DFT results

crystal; symmetry; method; remark; Sr2Cu3O5–Sr2Cu3S5 mixing energy (Immm endmembers as reference) [meV per atom]
orthorhombic Sr2Cu3S4O; Imm2; DFT (PBEsol); doubtful: the cell and its end members may not have kept one structure; 84.16